Calculations on a Cl dopant on a C site (Cl_C) in 4H-SiC in P6₃mc (at a hexagonal (h) C lattice site, total spin moment 0 μB in the +3 charge state and 1 μB in the +2 charge state, a metastable rather than ground state in the +3 charge state) with DFT-r2SCAN (remark: such values missed their lab check) yield a reorganization energy in charge state +3, from the optimized geometry of charge state +2 of 0.61 eV, a S (q = +3, from the q = +2 geometry) of 11, a ħω_eff, charge state q = +3, along the +3/+2 configuration coordinate of 50 meV, a reorganization energy in charge state +2, from the optimized geometry of charge state +3 of 0.35 eV, a S (q = +2, from the q = +3 geometry) of 6.4 and a ħω_eff, charge state q = +2, along the +3/+2 configuration coordinate of 45 meV. Calculations on interstitial H in wurtzite AlN in P63mc (net spin 0 μB at charge +1 and 1 μB at charge 0, in a metastable form at charge +1) with DD-r²SCAN (remark: one charge is never the lowest (negative U); such values missed their lab check) yield a reorganization energy in charge state +1, from the optimized geometry of charge state 0 of 3.75 eV. Calculations on a Ni dopant on a Hf site (Ni_Hf) in m-HfO₂ (M_tot = 1 μ_B at q = +1, M_tot = 2 μ_B at q = 0) with DD-r²SCAN (remark: the same atoms are lower as another defect; the spin is unsure; such values missed their lab check) yield a reorganization energy in charge state +1, from the optimized geometry of charge state 0 of 0.88 eV, a S (q = +1, from the q = 0 geometry) of 18, a ħω_eff, charge state q = +1, along the +1/0 configuration coordinate of 42 meV, a reorganization energy in charge state 0, from the optimized geometry of charge state +1 of 1.28 eV, a S (q = 0, from the q = +1 geometry) of 29 and a ħω_eff, charge state q = 0, along the +1/0 configuration coordinate of 40 meV. Calculations on a Pd dopant on an Al site (Pd_Al) in sapphire (Al₂O₃) (M_tot = 0 μ_B at q = +1, M_tot = 1 μ_B at q = 0) with DD-r²SCAN (remark: such values missed their lab check) yield a reorganization energy in charge state +1, from the optimized geometry of charge state 0 of 1.40 eV, a S (q = +1, from the q = 0 geometry) of 18, a ħω_eff, charge state q = +1, along the +1/0 configuration coordinate of 69 meV, a reorganization energy in charge state 0, from the optimized geometry of charge state +1 of 1.51 eV, a S (q = 0, from the q = +1 geometry) of 20 and a ħω_eff, charge state q = 0, along the +1/0 configuration coordinate of 67 meV. Calculations on a Pd dopant on a Si site (Pd_Si) in zinc-blende SiGe (ordered-alloy cell, N↑ − N↓ equivalent to 1 μB with defect charge +1 and 0 μB with defect charge 0) with HISS (remark: the same atoms are lower as another defect; the spin is unsure; a lower electronic state was found; such values missed their lab check) yield a reorganization energy in charge state +1, from the optimized geometry of charge state 0 of 0.16 eV, a S (q = +1, from the q = 0 geometry) of 16, a ħω_eff, charge state q = +1, along the +1/0 configuration coordinate of 10 meV, a reorganization energy in charge state 0, from the optimized geometry of charge state +1 of 0.24 eV, a S (q = 0, from the q = +1 geometry) of 19 and a ħω_eff, charge state q = 0, along the +1/0 configuration coordinate of 12 meV. Calculations on a gallium–oxygen divacancy (V_Ga–V_O) in monoclinic InGaZnO₄ in P2/m (cations ordered, O site, first shell of 2 Ga + 2 Zn with mean distance 2.03 Å, m_tot = 1 μB at q = +2 and 2 μB at q = +1, metastable (not lowest-energy) state at q = +1) with HISS (remark: one charge is never the lowest (negative U); from an extrapolated curve; such values missed their lab check) yield a reorganization energy in charge state +1, from the optimized geometry of charge state +2 of 1.19 eV and a S (q = +1, from the q = +2 geometry) of 47. With HISS, we obtain for a vacancy of P in zinc-blende InP in F-43m (net spin 0 μB at charge +3 and 1 μB at charge +2) (remark: one charge is never the lowest (negative U); such values missed their lab check) a reorganization energy in charge state +3, from the optimized geometry of charge state +2 of 0.53 eV, a S (q = +3, from the q = +2 geometry) of 50, a ħω_eff, charge state q = +3, along the +3/+2 configuration coordinate of 10 meV, a reorganization energy in charge state +2, from the optimized geometry of charge state +3 of 0.45 eV, a S (q = +2, from the q = +3 geometry) of 44 and a ħω_eff, charge state q = +2, along the +3/+2 configuration coordinate of 10 meV. With DFT-r2SCAN, we obtain for the vacancy–Li complex (V_Si–Liᵢ) in diamond cubic Si in Fd3̄m (M_tot = 2 μ_B at q = +1, M_tot = 3 μ_B at q = 0) (remark: the spin is unsure; from an extrapolated curve; such values missed their lab check) a reorganization energy in charge state +1, from the optimized geometry of charge state 0 of 0.13 eV and a S (q = +1, from the q = 0 geometry) of 9.1.